## strontium lead telluride SrPb₂Te₃ [P3̄m1]
DFT-LDA results
formation energy per atom: -0.87 eV atom⁻¹

## zirconium telluride ZrTe₂ [R3̄m]
r²SCAN results
DOS near EF (about ±0.2 eV): 0.211 states/eV per atom
average Fermi velocity: 4.288 10⁵ m/s

## Sn₄Si₇C [Pm], -2% biaxial strain in the (010) plane
r²SCAN results
DOS near EF (about ±0.4 eV): 0.132 states/eV per atom
energy relative to the unstrained structure: 8.999 meV/atom
average of the two in-plane principal stresses (tension taken as positive): -3.163 GPa

## In3AlP2Sb2 [P3m1], +1% biaxial strain in the (10-10) plane
DFT-LDA results
calculated electronic band gap: 0.00 eV